DFT results

Compound  Case  Functional  Remark  (+3/+2) charge transition level above the VBM of amorphous InGaZnO₄ [eV]
O vacancy with added N near the amorphous SiO₂/amorphous InGaZnO₄ interface  3.3 Å into the amorphous InGaZnO4 from interface 1  TASK  one site in one model; a metastable level in HSE06; includes a wider rearrangement of the stack; an unsure charge correction; its depth differs with its charge; the same calculation in HSE06 missed its lab check  1.43
substitutional N on an O site with added F near the amorphous Al₂O₃/amorphous InGaZnO₄ interface  6.5 Å into the amorphous InGaZnO4 from interface 1  HSE  one site in one model; one charge is only metastable; the glass itself may hold the carrier; includes a wider rearrangement of the stack; its depth differs with its charge; this method missed its lab check  2.91